Simulation summary

* magnesium/aluminum antimonide (001) Schottky contact: r2SCAN interfacial energy 0.15 J/m²
* platinum(001) on a tungsten trioxide (001) (monoclinic tungsten trioxide type) substrate: r²SCAN+rVV10 interfacial spacing d 1.43 Å
* hexagonal molybdenum disulfide (0001) on top of Ba2BiSbO6(0001): r²SCAN+rVV10 with HSE06 band edges valence band offset of MoS2 with respect to Ba2BiSbO6 -0.60 eV, conduction band offset of MoS2 with respect to Ba2BiSbO6 -1.85 eV
* hafnium trisulfide (001) deposited on magnesium phosphide (110): r²SCAN+rVV10 interface separation energy 0.62 J/m², shortest distance across the interface 2.17 Å, potential step due to the interface dipole 0.79 eV
* Au3In/AlGaAs2(001) Schottky contact: r²SCAN with HSE06 band edges (remark: this method failed its lab check) electron injection barrier 1.08 eV, hole injection barrier 0.66 eV
* platinum silicide/diamond(001) Schottky contact: r2SCAN interfacial energy 3.88 J/m²
* YRh2/germanium(111) Schottky contact: r²SCAN with HSE06 band edges (remark: this method failed its lab check) electron injection barrier 0.43 eV, hole injection barrier 0.23 eV
* CuAu(101) on K-ended KMgF3(001) (cubic perovskite structure): r²SCAN+rVV10 with HSE06 band edges electron injection barrier 5.71 eV